Cu4MnSc5(110) [P4/mmm, No. 123] (6.7 Å thick film) was studied in DFT (r2SCAN), where its work function equals 3.48 eV.
Within DFT (LDA), the (100) surface of TiIr2 [Cmmm] (7.7 Å film) is found to have a work function of 4.48 eV.
Within DFT (r2SCAN), a (001)-oriented slab of B2MoNi (~13 Å thick, indexed on the ordered crystal's axes) is found to have a work function of 4.54 eV.
AlPd4Sc5(101) [P4/mmm, No. 123] (9.7 Å thick film) was studied in DFT (PBEsol), where its work function equals 3.81 eV.
Within DFT (r2SCAN), CSc2(10-10) [P-3m1, No. 164] (14.2 Å thick film) is found to have a work function of 2.86 eV.
MgPtSc(10-10) [P-62m, No. 189] (18.4 Å thick film) was studied in DFT (r2SCAN), where its work function equals 3.43 eV.
ordered SnS0.5SeTe0.5(110) [Imm2, No. 44] (10.9 Å thick film) was studied in DFT (r2SCAN), where its work function equals 4.88 eV.
Within DFT (r2SCAN), the (100) surface of W5Mo4 [C2/m] (9.4 Å film) is found to have a work function of 4.02 eV.